Within ωB97M-V/SMD//B3LYP-D4, the aqueous cleavage of the Si-N bond of Si(CH3)(OH)2-NHSiH3 (a cluster model of SiCN) by water (helped by H3PO4) (3 further explicit waters, etchant at 1 mol/L, associative path) (remark: this method missed its lab check) is found to have an electronic energy of the reactant complex relative to the isolated reactants of -53.0 kJ/mol, a ΔE‡_el (separated reactants → TS1, Si-O bond formation) of -36.2 kJ/mol, a ΔE_elec of the intermediate (adduct) vs. separated reactants of -46.2 kJ/mol, an electronic energy of TS2 (Si-N bond cleavage and H transfer) relative to the separated reactants of -36.3 kJ/mol and a ΔE_el(separated reactants → product complex) of -94.1 kJ/mol.

the aqueous equilibrium [Fe(H2O)6]³⁺ + I⁻ ⇌ [FeI(H2O)5]²⁺ + H2O was studied in PBE0-D3(BJ)/SMD//B3LYP-D4 with no outer waters (remark: the same calculation in ωB97M-V/SMD missed its lab check; the method's mean absolute error on like measurements is 8.8 log units), where its log K for binding at 25 °C equals 9.2.

Within r²SCAN on HSE06 geometries, a vacant Ge site (Va_Ge) in rutile germania (charge -3, spin 1/2, about C1 symmetry, nucleus: O with 3 Ge at 1.87 to 1.91 Å, 2.67 Å from the atom with the most spin) (remark: in a test radical the isotropic part was over 25% off the all-electron value) is found to have an isotropic ¹⁷O hyperfine constant A_iso of -2.88 MHz and an anisotropic ¹⁷O hyperfine coupling constant b (A∥ = a + 2b) of -4.14 MHz.

An O atom (bonded to 1 In and 2 Ga; 2.64 Å from the defect) at an O vacancy holding one H (charge +1; as H on metal; the missing O was bonded to 1 In, 1 Ga and 2 Zn; nearest metals Ga at 1.8 Å, Zn at 1.9 Å, In at 2.4 Å, Zn at 2.6 Å and Ga at 3.6 Å) in amorphous multicomponent oxide with In, Ga and Zn cations in a mole ratio of 1:3:2 was studied in r2SCAN (remark: such values missed their lab check; a learned potential made the glass), where its ¹⁷O NMR quadrupolar coupling parameter C_Q equals 5.57 MHz and its quadrupolar asymmetry equals 0.85.